DFT results

compound, symmetry, method, result
C₁₆H₁₃Cl, No. 2, r²SCAN+rVV10, hole effective mass along a direction 4° from [111̄] 10 m_e; hole effective mass along a direction 22° from [11̄0] 20 m_e; hole effective mass along a direction 16° from [101] 35 m_e
Ba3Pd6Al2, Im-3m, r²SCAN, number of 5p electrons per barium atom in filled states 5.9; normalized first moment of the occupied Ba 5p projected density of states about EF -13.53 eV; number of 4d electrons per palladium atom in filled states 9.5; normalized first moment of the occupied Pd 4d projected density of states about EF -2.86 eV; number of 3p electrons per aluminum atom in filled states 2.1; normalized first moment of the occupied Al 3p projected density of states about EF -2.87 eV
intermetallic TiNiPdPt, No. 119, r²SCAN, real part ε1 of the complex permittivity for 633 nm light 20; ε″(633 nm) 36
Mg₂Co₁₂P₇ (magnesium cobalt phosphide), No. 174, r²SCAN, bulk modulus 204 GPa